Simulation summary

| formula | system | functional | remark | energy of the molecule beside the bond before it reacts (relative to the free gas and the empty glass) [eV] |
|---|---|---|---|---|
| amorphous SiOₓ with x = 1.75 (modelled as Si40O70) | reaction Si-O + HCl → Si-Cl + H-O of one molecule with one Si-O bond, at one 1.62 Å bond picked as typical, with the attacked Si bonded to 4 O, and the leaving O to 2 Si at an angle of 127° to the bond | r²SCAN+rVV10 | not checked against measurements; the glass is a bond-switching model | -0.23 |
| amorphous SiC:H with a hydrogen content of 42 at.% (simulation cell Si40C44H60) | reaction Si-Si + CH3OH → Si-OCH3 + H-Si of one molecule with one Si-Si bond, representative site, bond length 2.47 Å, first shell of attacked Si: 3 C + 1 Si, first shell of leaving Si: 3 C + 1 Si at 94°, 119°, 126° to the bond | rev-vdW-DF2 on r²SCAN+rVV10 geometries | not checked against measurements; the glass is a bond-switching model | 2.05 |
| amorphous SiOCN with 11 at.% H (Si40O40N18C10H14 model) | reaction Si-C + HBr → Si-Br + H-C of one molecule with one Si-C bond, for one representative 1.84 Å Si–C bond, attacked Si coordinated by 1 O and 3 C, leaving C by 2 H and 2 Si, at 105°, 109° and 114° to the breaking bond | r²SCAN on r²SCAN+rVV10 geometries | not checked against measurements; the glass is a bond-switching model | -0.28 |
| glassy GeO2 | reaction Ge-O + CH3OH → Ge-OCH3 + H-O of one molecule with one Ge-O bond, a single typical 1.74 Å bond between the attacked Ge (bound to 4 O) and the leaving O (bound to 2 Ge, bond angle 126°) | rev-vdW-DF2 on r²SCAN+rVV10 geometries | not checked against measurements; a learned potential made the glass; other bonds change too | -0.42 |
| glassy TiO2 | reaction Ti-O + H2S → Ti-SH + H-O of one molecule with one Ti-O bond, at one 2.08 Å bond selected for low transition-state and product energies, attacked Ti coordinated by 5 O, leaving O by 2 Ti, Ti–O–Ti angle 143° | r²SCAN on r²SCAN+rVV10 geometries | not checked against measurements; a learned potential made the glass; other bonds change too; the search is unsure in glasses with a metal; includes a lasting rearrangement of the glass | 0.78 |
| glassy Al2SiO5 | reaction Al-O + HCl → Al-Cl + H-O of one molecule with one Al-O bond, for one 1.75 Å bond chosen as representative, with 4 O around the Al under attack and 1 Si plus 2 Al around the leaving O, at 116° and 150° to the bond | rev-vdW-DF2 on r²SCAN+rVV10 geometries | not checked against measurements; a learned potential made the glass; the search is unsure in glasses with a metal | 3.52 |
| glassy GeSe | reaction Ge-Se + H2 → Ge-H + H-Se of one molecule with one Ge-Se bond, at one Ge–Se bond (2.48 Å) chosen for its low-lying transition state, where the attacked Ge has 2 Se and 2 Ge neighbors and the leaving Se has 2 Ge neighbors and a bond angle of 86° | rev-vdW-DF2 on r²SCAN+rVV10 geometries | not checked against measurements; a learned potential made the glass | 0.03 |
| amorphous TiSi2O6 | reaction Si-O + NH3 → Si-NH2 + H-O of one molecule with one Si-O bond, at one 1.63 Å bond picked as typical, with the attacked Si bonded to 4 O, and the leaving O to 2 Si at an angle of 126° to the bond | rev-vdW-DF2 on r²SCAN+rVV10 geometries | not checked against measurements; a learned potential made the glass; other bonds change too; the search is unsure in glasses with a metal; counted from a lower form of the glass | -0.55 |